First-principles data

[r²SCAN] Sr₃Ag₂Ga₇ (space group C2/m, No. 12), neutral V_Ga (site 1 of 3), 36-atom simulation cell: near-Fermi-level density of states (DOS, window half-width ≈ 0.4 eV) = 0.391 states/eV per atom
[r2SCAN+rVV10] Sn₂ZnO₃ (space group Pmmn, No. 59), neutral V_O (next to 2 Sn and 2 Zn), 24 atoms per supercell, pure elements as reference: ΔEf = 4.04 eV